At the HSE06 level, a gallium vacancy near the interface of Al2O3 with the (0001) surface of GaN (0.8 Å into the GaN from its (0001) gallium-face interface with Al2O3 (interface 1)) (remark: one site in one model; shallow levels aren't counted; the defect moves or rebonds away from this site; includes a wider rearrangement of the stack) shows an equilibrium charge state with E_F = E_VBM of GaN of 4 e and a lowest-energy charge state with the Fermi level at the GaN CBM of -3 e.

At the optB88-vdW//rev-vdW-DF2 level, the reaction SiH3CH3* → SiH2CH3* + H* on Si-terminated CoSi2(111) precovered with 5.4 Co per nm² (1.12 nm² cell) (remark: the same calculation in rev-vdW-DF2 missed its lab check on clean surfaces' barriers; an adsorbed state may be short-lived; it may split as it lands; the saddle has no imaginary mode on a rigid slab) shows an energy barrier for the surface reaction from the adsorbed initial state of 0.02 eV.

At the harmonic transition-state theory on RPBE//rev-vdW-DF2 level, the reaction Mo((CH3)3CN)2(N(CH3)2)2* → Mo((CH3)3CN)(N(CH3)2)2* + (CH3)3CN* on Mo/Si-terminated tetragonal MoSi2(110) shows a 300 °C reverse rate constant per site at unit coverages, log10(k/s⁻¹) of -11.0 and a log10 of the reaction probability per incident gas molecule at 300 °C of -22.0.

According to GGA-PBEsol, the C54 TiSi2(001)/TaN(0001) (WC type, Ta-terminated) coincidence interface with Sb at a substitutional Si site (one solute in every 1.38 nm², 7:19 surface cells coincident, 4.2° twist, TaN lattice strained by -1.2% and -1.8%, axes ordered from a (shortest) to c (longest)) (remark: the same calculation in r2SCAN missed its lab check; an idealized interface, with no sites tried inside the TaN; the conductor would break within itself first) has a Rice-Wang ΔW_sep per solute, solute retained on the cleaved TiSi2 surface (< 0 embrittling) of -1.01 eV.

At the GGA-PBEsol level, the band of the symmetric Cu-O stretch of O bonded to three Cu and Ru (2 modes per cell) at the reacting site after the step RuO4 → RuO3* + O* on uncovered (111) face of copper (0.9 nm² per periodic cell) (remark: the product may have lower forms) shows a mean length of the bonds involved in the stretch of 2.015 Å.

According to r2SCAN on HSE06 geometries, germanium-site scandium in rutile GeO2 (P42/mnm) (charge 0, spin 1/2, about Cs symmetry, nucleus: O with 2 Ge at 1.95 to 1.97 Å and 1 Sc at 2.16 Å, with the most spin) (remark: in a test radical the isotropic part was over 25% off the all-electron value) has a ¹⁷O isotropic hyperfine coupling constant of -53.1 MHz and an anisotropic ¹⁷O hyperfine coupling constant b (A∥ = a + 2b) of -69.5 MHz.

At the r²SCAN level, a Zn atom (bonded to 4 O; 3.32 Å from the defect) at an O vacancy holding one H (charge -1; as H on metal; the missing O was bonded to 1 In and 2 Zn; nearest metals Zn at 1.6 Å, Zn at 1.8 Å, In at 1.8 Å, In at 2.8 Å and Zn at 2.8 Å) in amorphous In-Ga-Zn oxide (In:Ga:Zn = 1:1:4) (remark: such values missed their lab check; a learned potential made the glass; metals trap two of the electrons, and in HSE06 such forms are almost never as stable as charge +1) shows a ⁶⁷Zn quadrupolar coupling constant C_Q of 12.5 MHz and an asymmetry parameter η of the electric field gradient tensor of 0.52.

At the G0W0@ωB97X-D3(BJ)//ωB97X-D3(BJ) level, gaseous InCl3(thf) (name: trichloro(tetrahydrofuran)indium) (remark: not checked against measurements) shows an electron binding energy of occupied level 20, numbered downward from the highest with degenerate levels taken together of 25.4 eV, an electron binding energy of occupied level 21, numbered downward from the highest with degenerate levels taken together of 25.6 eV, an electron binding energy of occupied level 22, numbered downward from the highest with degenerate levels taken together of 25.8 eV, an electron binding energy of occupied level 23, numbered downward from the highest with degenerate levels taken together of 26.3 eV and an electron binding energy of occupied level 24, numbered downward from the highest with degenerate levels taken together of 33.4 eV.

According to r²SCAN, an In atom (bonded to 6 O; 2.70 Å from the defect) at interstitial H (charge +1; as a hydroxyl; nearest metals Zn at 2.5 Å, Zn at 2.5 Å, In at 2.7 Å, In at 2.7 Å and In at 2.7 Å) in amorphous In-Ga-Zn-O (In:Ga:Zn = 1:1:2) (remark: such values missed their lab check, which had only other elements; a learned potential made the glass; includes a lasting rearrangement of the glass; the sign means little, as η is near 1) has a ¹¹⁵In NQCC (C_Q) of 144 MHz and an asymmetry parameter η of the electric field gradient tensor of 0.98.

According to ωB97X-D3(BJ), an intermediate of the gas-phase oxygen transfer Ir(CH2CHCH2)(CO)3 + N2O → IrO(CH2CHCH2)(CO)3 + N2 (singlet, in which the incoming O or N is bound to a CO's carbon) has a relative entropy at 298 K and 1 bar (vs. separated reactants) of -115.2 J/(mol K), a length of the additional C-O bond between the two reactants of 1.26 Å, a MBO(C–O) for the additional bond between reactants 1 and 2 of 1.23 and a Hirshfeld group charge Q of the atoms originating from the first reactant of 0.21 e.

According to harmonic transition-state theory on RPBE//rev-vdW-DF2, CH3CH2I* → CH3CHI* + H* on Rh(111) precovered with 6.0 Cl/nm² (slab cell with a surface area of 1.01 nm²) (remark: any barrier to entering the layer is left out) has a log₁₀ of the reaction probability per gas-surface collision at 300 °C, without blocking by the layer of -16.8.

At the DD-r2SCAN level, a lithium–boron defect pair (Li_Mg–B_Mg) in MgO (global-minimum configuration found for each charge state) (remark: the supercell may bias an open shell's anisotropy; not checked against measurements) shows a (dE_f/dε_∥)_min over orientations, (001) biaxial strain, tension positive, q = +1, E_F = E_VBM of -29 meV/%, a (dE_f/dε_∥)_max over orientations, (001) biaxial strain, tension positive, q = +1, E_F = E_VBM of -26 meV/%, a rate of change of the formation energy with uniaxial-stress tensile strain along [110], q = +1, Fermi energy at the valence band edge, lowest value over orientations of -44 meV/% and a max. dE_f/dε over orientations (uniaxial stress ∥ [110], tensile ε > 0, q = +1, E_F = E_VBM) of 20 meV/%.

According to PBEsol on HSE06 geometries, a nitrogen–nitrogen defect pair (N_O–N_O) in cubic In2O3 (charge +2, spin 1, about C2 symmetry, nucleus: O with 4 In at 2.13 to 2.25 Å, 3.5 Å from the atom with the most spin, mean of 2 alike) has a ¹⁷O isotropic hyperfine coupling constant of -2.94 MHz, an anisotropic ¹⁷O hyperfine coupling constant b (A∥ = a + 2b) of -1.19 MHz, a ¹⁷O C_Q of 1.69 MHz and a local spin population from Voronoi analysis of 0.015 electrons.

According to RPBE at r2SCAN's lattice, a silicon–magnesium defect pair (Si_Ga–Mg_Ga) in GaN (charge 0, C1 symmetry, local vibrational mode: the 3rd highest of 9, mainly a stretch of N-Si) (remark: may lie within the host's longitudinal optical band) has a vibrational frequency in the harmonic approximation of 764 cm-1.

At the r2SCAN+rVV10 level, a substrate-free Hf0.5Zr0.5O2 film with a thickness of 6 cation layers, cut parallel to the (001) plane of the polar Pca21 crystal (polar c axis, alternate Hf and Zr layers, 1 × 2 in-plane cell, OH⁻/H⁺ passivation (2 of each, OH⁻ on the positive face, H⁺ on the negative face), 2 Dy-for-Hf substitution and 1 O vacancy per 53 Å² cell, dopants in the middle of the film) (remark: not checked against measurements; includes the doped film's leaving its phase; includes a move of the O vacancy to the surface) shows a dopant-induced mean bond-vector change of cation layer 1 (layers counted from the polarization's positive face) of 0.34 Å, a dopant-induced mean bond-vector change of cation layer 2 (layers counted from the polarization's positive face) of 0.43 Å, a dopant-induced mean bond-vector change of cation layer 3 (layers counted from the polarization's positive face) of 0.52 Å, a dopant-induced mean bond-vector change of cation layer 4 (layers counted from the polarization's positive face) of 0.60 Å, a dopant-induced mean bond-vector change of cation layer 5 (layers counted from the polarization's positive face) of 0.70 Å and a dopant-induced mean bond-vector change of cation layer 6 (layers counted from the polarization's positive face) of 0.80 Å.

According to DD-r2SCAN, a tantalum–silicon defect pair (Ta_Hf–Si_Hf) in ferroelectric orthorhombic HfO2 (global-minimum configuration found for each charge state) (remark: its two charges lie on unlike sites or axes; not checked against measurements) has a (+1/-1) CTL above the VBM of 5.36 eV, a pressure coefficient of the energy separation from the VBM up to the (+1/-1) level of 17 meV/GPa and a pressure coefficient of the energy separation from the (+1/-1) level up to the CBM of -6 meV/GPa.

According to GGA-PBEsol, C diffusion along the coincidence interface of Mo(110) with bcc Ta(110) (domain matching at 9:8 surface unit cells, 19.5° twist, Ta carrying strains of 1.1% and 1.1%) (remark: the same calculation in r2SCAN missed its lab check; an idealized interface; metastable, as the host can rebuild around the defect; the defect probably lies lower away from the interface; an atom of the conductor has entered the other material) has an energy barrier for interstitial carbon migration parallel to [-111] of 1.30 eV and an energy barrier for interstitial carbon migration parallel to [1-12] of 1.30 eV.

According to LDA, t-phase ZrO2 (P42/nmc) doped with 3.12% Y (cation-site basis) and 1.56% Cl (anion-site basis) (zero external stress, random alloy modelled by one Zr31YO63Cl SQS) (remark: the same calculation in r2SCAN+rVV10 missed its lab check; the cell is held, and may deform if free) has a one third of the trace of the static dielectric tensor at fixed strain of 44.9, a smallest principal component of the clamped static dielectric tensor of 20.9, an ε_2^S (static, ε_1^S ≤ ε_2^S ≤ ε_3^S, principal values) of 52.8 and a largest eigenvalue of the static dielectric tensor at fixed strain of 60.9.

According to PBEsol on HSE06 geometries, Mn on Hf's site in HfSiO4 (I41/amd) (charge +1, spin 2, about Cs symmetry, nucleus: O with 1 Si at 1.64 Å, 1 Mn at 1.89 Å and 1 Hf at 2.19 Å, 1.89 Å from the atom with the most spin, mean of 2 alike) (remark: the ground state is unsure) has a ¹⁷O isotropic hyperfine coupling constant of -0.04 MHz, an anisotropic ¹⁷O hyperfine coupling constant b (A∥ = a + 2b) of 2.40 MHz and a local spin population from Voronoi analysis of 0.000 electrons.

According to r2SCAN with half a core hole, an O atom (neighbours Zn at 1.98 Å (which has 4 O), In at 2.03 Å (6 O), In at 2.06 Å (5 O)) in amorphous In-Ga-Zn-O (In:Ga:Zn = 5:1:6) (defect-free, melt-quenched sample 5, broadened by 1 eV, energy scale aligned to the experimental peak of ZnO) (remark: not checked against measurements; a learned potential made the glass) has an oxygen K-edge photoabsorption cross section at peak 1 of 4 of 0.63 Mb, an O K-edge XAS peak cross-section (peak 2 of 4) of 1.10 Mb, a σ_peak (O K-edge XAS, peak 3 of 4) of 1.07 Mb and an O K-edge XAS intensity at the top of peak 4 of 4 (as a cross section) of 0.49 Mb.

At the HSE06 level, oxygen-site nitrogen in zircon (O4SiZr) (charge +3, spin 1, about C1 symmetry, nucleus: Si with 4 O at 1.58 to 1.77 Å, 2.41 Å from the atom with the most spin) (remark: this charge is never the stable one; a lower, rearranged state exists; the isotropic part lacks core polarization) shows a ²⁹Si Fermi contact term of -21.3 MHz and an axial spin-dipolar term b of the ²⁹Si A-tensor (A∥ = a_iso + 2b) of -2.37 MHz.

At the r2SCAN+rVV10 level, the etch step (*Si)Si(OH)3 + H2O2(g) → *Si(OH) + Si(OH)4(g) (H2O2 breaking the last Si-Si back bond; once the site has reacted with 2 H2O) on Si(110) with a single hydrogen atom chemisorbed on each first-layer silicon atom (A_cell = 1.25 nm²) (remark: may include the relief of strain in an etched pit) shows a d(Si–O) of the new bond in the product of 1.67 Å.

At the r²SCAN level, a Zn atom (bonded to 4 O at 1.96 to 2.04 Å) in amorphous indium zinc oxide with an atomic In:Zn ratio of 1:3 (quenched structure 7, no defects) (remark: such values missed their lab check; a learned potential made the glass) shows a ⁶⁷Zn quadrupolar coupling constant C_Q of 14.6 MHz and an asymmetry parameter η of the electric field gradient tensor of 0.25.

According to LAK on r2SCAN geometries, an O atom (bonded to 3 Ga; 3.68 Å from the defect) at interstitial H (charge +1; as a hydroxyl; nearest metals Ga at 2.4 Å, Ga at 2.5 Å, In at 2.5 Å, Ga at 2.7 Å and Ga at 3.3 Å) in amorphous indium gallium oxide with an atomic In:Ga ratio of 1:5 (remark: such values missed their lab check; a learned potential made the glass) has a C_Q(¹⁷O) of 6.47 MHz.